Simulation summary

crystal & symmetry & case & method & remark & substitution energy [eV] \\
\hline
CuBi₄Te₇ & No. 164 & tin dopant on a bismuth site (site 2 of 2), 1 in 12 & PBEsol+D3(BJ) & doubtful: it includes the strain energy of another functional's geometry & -0.12 \\
LaAuAs & No. 194 & tin dopant on an arsenic site, 1 in 8 & vdW-DF-cx & doubtful: it includes the strain energy of another functional's geometry & 0.53 \\
inverse trirutile WV₂O₆ & - & gold dopant on a tungsten site, 1 in 4 & PBEsol & - & 5.20 \\
Ni2Au2In & C2/c & Pb substituting for In, 1 in 6 & PBEsol & - & 0.87 \\
Ti₂GaN & No. 194 & tin dopant on a titanium site, 1 in 16 & OFR2 & doubtful: it includes the strain energy of another functional's geometry & 4.47 \\
MgPt₂Zn₂Ga₂ & No. 166 & palladium dopant on a platinum site, 1 in 8 & PBEsol & - & 0.35 \\
Mg₂Pd₅P₂ & No. 123 & lithium dopant on a palladium site (14-fold site), 1 in 20 & PBEsol & - & 0.36 \\
LaCoIn5 & P4/mmm & Zr substituting for La, 1 in 4 & OFR2 & doubtful: it includes the strain energy of another functional's geometry & 1.19 \\
Cd2Zn2SeTe3 & P3m1 & Sb substituting for Te (site 2 of 3), 1 in 12 & r2SCAN+D3(BJ)-ATM & - & 1.54 \\
AuOCl & No. 148 & hydrogen dopant on an oxygen site, 1 in 12 & HSE06 & - & 1.26 \\
HfCuGe₂ & No. 129 & titanium dopant on a hafnium site, 1 in 8 & HSE06 & - & 0.45 \\
Au₃Cu & No. 221 & antimony dopant on a gold site, 1 in 24 & LDA & doubtful: it includes the strain energy of another functional's geometry & 0.51 \\
Ba₃Mg₄La & No. 123 & zirconium dopant on a lanthanum site, 1 in 4 & r2SCAN+D3(BJ)-ATM & - & 0.84 \\
HfMn₄In & No. 216 & zirconium dopant on a hafnium site, 1 in 4 & HSE06 & - & -0.35 \\
Zr₆CI₁₂ & No. 148 & tellurium dopant on an iodine site (3-fold site), 1 in 24 & LDA & doubtful: it includes the strain energy of another functional's geometry & 0.69 \\
Ti₂MoGe₂Si₄ & No. 21 & tin dopant on a germanium site, 1 in 8 & PBEsol & - & 1.09 \\
La₈Bi₃Te₄Se & No. 166 & tungsten dopant on a bismuth site, 1 in 6 & HSE06 & - & 5.35 \\
CdHgSSe & No. 156 & tellurium dopant on a sulfur site (next to 4 Cd), 1 in 9 & HSE06 & doubtful: it includes the strain energy of another functional's geometry & 0.46 \\
GaAl₂PSb₂ & No. 156 & indium dopant on an aluminum site (next to 4 Sb), 1 in 18 & SevenNet-0+D3(BJ) (machine-learned potential) & - & 0.30 \\
W₂N & No. 194 & oxygen dopant on a nitrogen site, 1 in 8 & r²SCAN & - & -0.64 \\
Mg₃Sc₄Cu & No. 123 & cadmium dopant on a magnesium site (13-fold site), 1 in 12 & SevenNet-l3i5 (machine-learned potential) & doubtful: it relaxed to a cell whose proportions differ from the given one's by over 8% & -0.53 \\
InGa₃P₃As & No. 38 & germanium dopant on a gallium site (next to 1 As and 3 P), 1 in 12 & r2SCAN+rVV10 & doubtful & 1.72 \\
AuCuInSn₃ & No. 156 & gallium dopant on a tin site (site 4 of 6), 1 in 18 & r²SCAN & - & -0.09 \\
MoNiP & No. 62 & vanadium dopant on a molybdenum site, 1 in 8 & LDA & doubtful: it includes the strain energy of another functional's geometry & -0.71 \\